Computed values

## NaYZrSbBr [I4/mmm]
r²SCAN results
magnetic moment per atom: 0.00 Bohr magnetons per atom

## CuScO3 [P63/mmc]
r2SCAN+U results
magnetic moment per atom: 0.00 Bohr magnetons per atom

## ordered Mg₀.₅Zn₀.₅S [Pna2₁]
HSE06 results
magnetic moment per atom: 0.00 Bohr magnetons per atom

## CrMn11P23N [P1]
r²SCAN results
remark: the magnetic order is undecided
magnetic moment per atom: 0.02 Bohr magnetons per atom

## Ni₅BeB₂ [I4/mcm]
r²SCAN results
magnetic moment per atom: 0.00 Bohr magnetons per atom

## BaSi₅BO₂N₇ [P1]
r²SCAN results
magnetic moment per atom: 0.00 Bohr magnetons per atom

## CsTa68S8 [P4/mmm]
r²SCAN results
magnetic moment per atom: 0.00 Bohr magnetons per atom

## Y3Bi5O12 [Fmm2]
r²SCAN results
magnetic moment per atom: 0.00 Bohr magnetons per atom

## Sc₃GeN [Pm-3m]
r²SCAN results
magnetic moment per atom: 0.00 Bohr magnetons per atom

## Ge₂Nb₇N₆ [P-6m2]
r²SCAN results
magnetic moment per atom: 0.00 Bohr magnetons per atom

## ThCu₄Al₈ [I4/mmm]
r²SCAN results
magnetic moment per atom: 0.00 Bohr magnetons per atom

## Zr3B4Bi2 [P-6m2]
r²SCAN results
magnetic moment per atom: 0.00 Bohr magnetons per atom

## KNbTe₂ [P6₃/mmc]
r²SCAN results
magnetic moment per atom: 0.00 Bohr magnetons per atom

## Pb₁₅PdS₃₂ [I4]
HSE06 results
magnetic moment per atom: 0.00 Bohr magnetons per atom

## Mg20Sb13 [R-3m]
r2SCAN+rVV10 results
magnetic moment per atom: 0.00 Bohr magnetons per atom

## Ni2Pt3Au2 [I4/mmm]
r²SCAN results
remark: the magnetic order is undecided
magnetic moment per atom: 0.00 Bohr magnetons per atom

## LiMgNiZn3 [P63mc]
HSE06 results
magnetic moment per atom: 0.00 Bohr magnetons per atom

## Ba2InAs2F [I-42d]
r2SCAN+rVV10 results
magnetic moment per atom: 0.00 Bohr magnetons per atom

## NaBaHfSbO₆ [P4/nmm]
HSE06 results
magnetic moment per atom: 0.00 Bohr magnetons per atom

## MoTeSe [C2/m]
rev-vdW-DF2 results
magnetic moment per atom: 0.00 Bohr magnetons per atom

## Hg3AlAsSF4 [P3m1]
r2SCAN+rVV10 results
magnetic moment per atom: 0.00 Bohr magnetons per atom

## Zr₂N₂Se [P6₃/mmc]
HSE06 results
magnetic moment per atom: 0.00 Bohr magnetons per atom

## LiNbFeSi [F-43m]
r²SCAN results
magnetic moment per atom: 0.00 Bohr magnetons per atom

## YCoGe₂ [Cmcm]
r²SCAN results
magnetic moment per atom: 0.00 Bohr magnetons per atom